DFT results

compound, space group, theory, remark, ΔE vs. Pnnm order [meV atom⁻¹]
Ba2SO, Cc, DFT-r2SCAN, doubtful: two programs disagree under PBEsol, -18.02